Sr₂WTiO₆ (space group C2/m, monoclinic), -0.8% axial strain in the [100] direction by HISS => near-Fermi-level density of states (DOS, window half-width ≈ 0.2 eV) 0.239 states/eV per atom, strain-induced change in total energy 0.507 meV atom⁻¹, stress along the uniaxial loading direction (positive for tension) -1.839 GPa
lithium iron(III) oxide (space group I4₁/amd, tetragonal) by DFT (PBEsol) => near-Fermi-level density of states (DOS, window half-width ≈ 0.2 eV) 0.648 states/eV per atom, DOS spin polarization near EF -48.10 %, highest spin magnetic moment among all atomic sites 2.675 μB [experimental value: ordered moment 4.5 μB (tetragonal, for Fe, 77 K)]
Ru9Ni (space group P-6m2), -1.2% biaxial strain in the (0001) plane by DFT (PBEsol) => near-Fermi-level density of states (DOS, window half-width ≈ 0.2 eV) 0.878 states/eV per atom, strain-induced change in total energy 8.926 meV atom⁻¹, direction-averaged in-plane stress σip (positive for tension) -9.086 GPa
MnCoAl₂ (space group P4/mmm, tetragonal) by DFT (PBEsol) => near-Fermi-level density of states (DOS, window half-width ≈ 0.2 eV) 0.693 states/eV per atom, average band velocity magnitude at EF 2.875 10⁵ m/s, DOS spin polarization near EF -66.23 %, highest spin magnetic moment among all atomic sites 1.620 μB, magnetocrystalline anisotropy energy (positive for an easy axis) -0.059 meV atom⁻¹, K_MCA (> 0 for an easy axis) -0.806 MJ/m³